Calculated properties

Calculations on a two-dimensional crystal of Sr2CaI6 (C2/m) (1 layer) with HSE06+D3 yield a CBM depth below vacuum of 2.32 eV.
Calculations on the (010) face of TiNbMo4 (Cmmm) (14.3 Å film) with SG4 yield a work function of 3.87 eV.
Calculations on Mg4CuGa (C2/c) with SG4 (remark: doubtful: it includes the strain energy of another functional's geometry) yield a formation energy per atom of -0.08 eV per atom.
Calculations on W substituting for Cr in SrCrO4 (I41/a) (1 in 4) with GGA-PBEsol yield a substitutional energy of -1.51 eV.